1. VScSi$_2$S$_2$ (space group P4mm): DFT-PBE formation energy -0.8 eV per atom
2. TaCrC$_2$ (space group P4/mmm): DFT-PBEsol lowest optical phonon at the zone centre (negative if imaginary) 174.8 cm⁻¹
3. cubic tetranickel nitride, +1% biaxial strain in (110), no Poisson relaxation: DFT (LDA) magnetic moment 0.2 μB per atom
4. AlCd$_2$AgS$_4$ (space group Pmn2$_1$), (001) plane strained biaxially by +2%: MACE-MPA-0 (machine-learned potential) volume 25 Å³ per atom
5. ordered AlP$_{0.5}$As$_{0.25}$Sb$_{0.25}$ (space group P$\bar{4}$2m): DFT (LDA) bulk modulus 75 GPa
6. CoCs$_2$AsI (space group Ima2): DFT-PBE (remark: doubtful: it includes the strain energy of another functional's geometry) formation energy -0.3 eV per atom
7. anatase-type zirconium(IV) oxide, (110) plane strained biaxially by -2%: DFT (LDA) energy relative to the unstrained cell 5.990 meV/atom, mean in-plane stress, positive in tension -3.463 GPa
8. ordered AuMnAs$_{0.5}$Sb$_{0.5}$ (space group P4mm): PET-OMat-S (machine-learned potential) formation energy 0.1 eV per atom
9. TiSiO$_4$ (titanium orthosilicate) (space group Cmmm): DFT-r2SCAN lowest optical phonon at the zone centre (negative if imaginary) 121.6 cm⁻¹
10. Sn$_2$Sb$_2$Se$_5$ (space group Cm), [100] axis strained uniaxially by -2%: DFT (LDA) calculated band gap 0.0 eV
11. Ba3NdCoO6 (space group R-3c): PBE+U (remark: 4f levels left out) calculated gap between filled and empty bands at the mesh's k-points, which can be wider than the band gap (0 if under 0.1 eV) 2.16 eV
12. Tl$_2$HgTe$_4$ (space group I$\bar{4}$): DFT-r2SCAN density 7.164 g/cm³, mean distance to the nearest neighbour 2.865 Å, lattice constant a 6.363 Å, lattice constant c 12.82 Å, mean distance from the Tl site to its 4 nearest neighbours 2.894 Å